{"compound": "Na2Ca(CO3)2", "space_group": "R-3", "method": "r²SCAN shifted to the HSE06 gap", "refractive index at 589 nm (across c)": 1.62, "refractive index at 589 nm (along c)": 1.47, "experiment": "Na2Ca(CO3)2 (zemkorite, P63/mmc): refractive index = 1.535 (at 589 nm, in the basal plane), refractive index = 1.513 (at 589 nm, along c)"}
{"compound": "CaMn(CO3)2", "space_group": "R-3", "method": "r²SCAN+U shifted to the HSE06 gap", "refractive index at 589 nm (across c)": 1.77, "refractive index at 589 nm (along c)": 1.57, "experiment": "refractive index = 1.73 (kutnahorite, at 589 nm, in the basal plane), refractive index = 1.536 (single crystal, at 589 nm, along c)"}
{"compound": "Ra2HoCu2CoO7", "space_group": "Pmmm", "method": "r²SCAN+U shifted to the HSE06 gap", "refractive index at 589 nm (along a)": 3.07, "refractive index at 589 nm (along b)": 3.41, "refractive index at 589 nm (along c)": 2.48}
{"compound": "AlVO4 (aluminum vanadium oxide)", "space_group": "Cmcm", "method": "r²SCAN shifted to the HSE06 gap", "refractive index at 589 nm (along a)": 2.04, "refractive index at 589 nm (along b)": 2.13, "refractive index at 589 nm (along c)": 2.13}
{"compound": "C32H26N2O4", "space_group": "P-1", "method": "r²SCAN+rVV10 shifted to the HSE06 gap", "refractive index at 589 nm (at 12° from a)": 1.43, "refractive index at 589 nm (at 25° from b)": 2.20, "refractive index at 589 nm (at 4° from c)": 2.41}
{"compound": "PdB2S4O16", "space_group": "P-1", "method": "r²SCAN+rVV10 shifted to the HSE06 gap", "refractive index at 589 nm (at 35° from a)": 1.61, "refractive index at 589 nm (at 7° from b)": 1.66, "refractive index at 589 nm (at 32° from c)": 1.69}
{"compound": "FrP2IO8", "space_group": "C2/m", "method": "r²SCAN shifted to the HSE06 gap", "refractive index at 589 nm (at 32° from a)": 1.89, "refractive index at 589 nm (along b)": 1.98, "refractive index at 589 nm (at 25° from c)": 2.00}
{"compound": "Fr2SbF8", "space_group": "C2/m", "method": "r²SCAN shifted to the HSE06 gap", "refractive index at 589 nm (along b)": 1.39, "refractive index at 589 nm (at 18° from a)": 1.40, "refractive index at 589 nm (at 41° from c)": 1.53}
{"compound": "CaMg14ZnO16 (calcium magnesium zinc oxide)", "space_group": "P4/mmm", "method": "r²SCAN shifted to the HSE06 gap", "refractive index at 589 nm (across c)": 1.74, "refractive index at 589 nm (along c)": 1.75}
{"compound": "Sr4FeSbO8", "space_group": "Cmmm", "method": "r²SCAN+U shifted to the HSE06 gap", "refractive index at 589 nm (along a)": 1.94, "refractive index at 589 nm (along b)": 1.99, "refractive index at 589 nm (along c)": 1.94}
{"compound": "Li2LaNpF8 (lithium lanthanum neptunium fluoride)", "space_group": "I-4", "method": "r²SCAN shifted to the HSE06 gap", "refractive index at 589 nm (across c)": 1.53, "refractive index at 589 nm (along c)": 1.56}
{"compound": "RbMgVBr6", "space_group": "C2", "method": "r²SCAN+U+rVV10 shifted to the HSE06 gap", "refractive index at 589 nm (at 17° from c)": 1.82, "refractive index at 589 nm (along b)": 1.86, "refractive index at 589 nm (at 17° from a)": 1.87}
{"compound": "Na4BaBi2 intermetallic", "space_group": "R-3m", "method": "r²SCAN shifted to the HSE06 gap + spin-orbit coupling", "refractive index at 589 nm (across c)": 3.13, "refractive index at 589 nm (along c)": 3.17}
{"compound": "OsO4 (osmium oxide)", "space_group": "I-42m", "method": "r²SCAN+rVV10 shifted to the HSE06 gap", "refractive index at 589 nm (across c)": 2.18, "refractive index at 589 nm (along c)": 2.17}
{"compound": "KTi2Br8 (potassium titanium bromide)", "space_group": "P-1", "method": "r²SCAN+U+rVV10 shifted to the HSE06 gap", "refractive index at 589 nm (at 32° from a)": 1.96, "refractive index at 589 nm (at 30° from c)": 1.97, "refractive index at 589 nm (at 42° from b)": 1.98}
{"compound": "Be2(BO3)I", "space_group": "R-3c", "method": "r²SCAN shifted to the HSE06 gap", "refractive index at 589 nm (across c)": 1.75, "refractive index at 589 nm (along c)": 1.91}
{"compound": "LiSrBO3", "space_group": "P21/c", "method": "r²SCAN shifted to the HSE06 gap", "refractive index at 589 nm (at 16° from a)": 1.64, "refractive index at 589 nm (along b)": 1.67, "refractive index at 589 nm (at 48° from c)": 1.69}
{"compound": "LiGaBr4 (lithium gallium bromide)", "space_group": "P21/c", "method": "r²SCAN+rVV10 shifted to the HSE06 gap", "refractive index at 589 nm (along b)": 1.87, "refractive index at 589 nm (at 40° from c)": 1.89, "refractive index at 589 nm (at 43° from a)": 1.92}
{"compound": "Cs3Hg2MnCl9", "space_group": "R-3m", "method": "r²SCAN+U+rVV10 shifted to the HSE06 gap", "refractive index at 589 nm (across c)": 1.94, "refractive index at 589 nm (along c)": 1.92}
{"compound": "C11H11BrO2S", "space_group": "Cc", "method": "r²SCAN+rVV10 shifted to the HSE06 gap", "refractive index at 589 nm (at 31° from c)": 1.80, "refractive index at 589 nm (along b)": 1.83, "refractive index at 589 nm (at 48° from a)": 1.89}
{"compound": "SrNb2O4 (strontium niobium oxide)", "space_group": "Pbcm", "method": "r²SCAN shifted to the HSE06 gap", "refractive index at 589 nm (along a)": 3.45, "refractive index at 589 nm (along b)": 2.27, "refractive index at 589 nm (along c)": 3.43}
{"compound": "RbK3In2Br6 (rubidium potassium indium bromide)", "space_group": "C2/m", "method": "r²SCAN+rVV10 shifted to the HSE06 gap", "refractive index at 589 nm (along b)": 1.90, "refractive index at 589 nm (at 46° from c)": 1.91, "refractive index at 589 nm (at 32° from a)": 1.91}
{"compound": "K2Cu2(SO4)3", "space_group": "P212121", "method": "r²SCAN shifted to the HSE06 gap", "refractive index at 589 nm (along a)": 1.63, "refractive index at 589 nm (along b)": 1.65, "refractive index at 589 nm (along c)": 1.59}
{"compound": "Na2ReN3 (sodium rhenium nitride)", "space_group": "Cmc21", "method": "r²SCAN shifted to the HSE06 gap", "refractive index at 589 nm (along a)": 2.42, "refractive index at 589 nm (along b)": 2.36, "refractive index at 589 nm (along c)": 2.29}